At the GGA-PBEsol level, Ag4CuCl5 [R3m] (+1.6% biaxial strain in the (0001) plane) (remark: doubtful: the gap is so narrow that the bands may be inverted) shows a hole eff. mass (directional harmonic avg.) of 1.068 m₀.
According to r²SCAN+SOC, rhombohedral BiCsSSe [R3m, rhombohedral] (-1.6% biaxial strain in the (0001) plane) (remark: doubtful) has a hole eff. mass (directional harmonic avg.) of 0.756 m₀.
According to r²SCAN, tetragonal potassium calcium bromide K2CaBr4 [I4/mmm, tetragonal] has a hole eff. mass (directional harmonic avg.) of 1.907 m₀.
At the r²SCAN level, Mg4SnSe5 [R-3m] shows a hole eff. mass (directional harmonic avg.) of 0.679 m₀.
At the WC level, tetragonal AlInB2N4 [I-42m, tetragonal] (remark: doubtful) shows a hole eff. mass (directional harmonic avg.) of 0.611 m₀.
According to mBJ, cubic calcium aluminum tantalum oxide Ca2AlTaO6 [Fm-3m, cubic] (on the lattice of Sr2AlTaO6) (remark: doubtful) has a hole eff. mass (directional harmonic avg.) of 1.341 m₀.
At the MS2 level, rhombohedral GaYB2O6 [R-3, rhombohedral] shows a hole eff. mass (directional harmonic avg.) of 2.335 m₀.
At the TASK level, LaBi2O4Cl [P4/mmm] shows a hole eff. mass (directional harmonic avg.) of 1.134 m₀ and a 50th-percentile optical transition energy of 7.919 eV.
According to r²SCAN, tetragonal La4Ac2O8IBr [I4/mmm, tetragonal] has a hole eff. mass (directional harmonic avg.) of 1.759 m₀.
According to WC, orthorhombic TiSiO4 (titanium orthosilicate) [Cmmm, orthorhombic] has a hole eff. mass (directional harmonic avg.) of 1.796 m₀.
According to r²SCAN, rhombohedral RbBrCl2 [R-3m, rhombohedral] (remark: doubtful) has a hole eff. mass (directional harmonic avg.) of 1.985 m₀.
At the GGA-PBEsol level, MgCd3Hf4N8 [C2] shows a hole eff. mass (directional harmonic avg.) of 1.439 m₀.
According to HSE, post-aragonite strontium carbonate [Pmmn, orthorhombic] (remark: doubtful) has a hole eff. mass (directional harmonic avg.) of 1.675 m₀.
At the r²SCAN level, Ba3OS2 [P-3m1] (P3m1 order with 17% unlike pairs) shows a hole eff. mass (directional harmonic avg.) of 0.789 m₀ and an energy measured from that of the P-3m1 ordering with an unlike-pair fraction of 33% of -1.269 meV atom⁻¹.
According to r²SCAN+rVV10, CF3I [Cmce] (at 1 GPa) has a hole eff. mass (directional harmonic avg.) of 1.452 m₀.
At the mTASK level, monoclinic Mg2SnO4 (magnesium orthostannate) [C2/m, monoclinic] shows a hole eff. mass (directional harmonic avg.) of 2.572 m₀ and a 50th-percentile optical transition energy of 12.57 eV.